We ran TASK on r2SCAN geometries on β-Ga2O3 (C2/m) with Nb on 2.5% of the Ga sites (9.5×10²⁰ cm⁻³) (periodic array of neutral dopants, site beside 6 O, at the undoped r2SCAN lattice, site symmetry m, no spin-orbit coupling) (remark: not checked against measurements; its carriers are neither clearly free nor bound) and found that its computed mean energy of the majority-spin Nb d level in the gap (above the valence band edge) is 3.96 eV, its computed bottom of the majority-spin Nb d level in the gap (above the valence band edge) is 3.95 eV, its computed top of the majority-spin Nb d level in the gap (above the valence band edge) is 3.97 eV, its filling of the majority-spin Nb d level in the gap is 100 % and its share on Nb of the majority-spin Nb d level in the gap is 81 %.